Calculated properties

Cd₃ZnS₃Se in No. 8 by PET-OMAD-S (machine-learned potential) -> arithmetic mean of the Voigt and Reuss shear moduli 18.76 GPa, E_Hill 50.98 GPa, max. Γ phonon freq. (computed cell) 298.0 cm⁻¹, formation energy referenced to the Cm phases of Zn₄S₃Se and Cd₄S₃Se 13.85 meV per atom
HfZr2N3 in P-3m1 by PET-MAD-S 1.6 (machine-learned potential) -> arithmetic mean of the Voigt and Reuss shear moduli 131.3 GPa, E_Hill 326.6 GPa, c11 377.0 GPa, c12 111.3 GPa, c13 148.0 GPa, c33 338.7 GPa